DFT results

compound	case	theory	remark	electron barrier height for polarization directed away from the interface [eV]
a shorted capacitor of polar (Pca21) Hf0.5Zr0.5O2 (001) between Mo(110) electrodes	8 cation planes thick, ordered alloy, bcc Mo strained to fit the film, single domain, polarization counted from cubic fluorite, with Si in place of all the outermost cations at its top interface, polarized away from the top interface	r2SCAN+rVV10	the same calculation in HSE06 missed its lab check	1.67